Within HSE, Sc3Al5Ir4Co2Ni2 (Pm) (remark: doubtful: it includes the strain energy of another functional's geometry) is found to have an energy of mixing from Sc4Ir2CoNi and Al4Ir2CoNi in the R-3m structure of -113.2 meV/atom.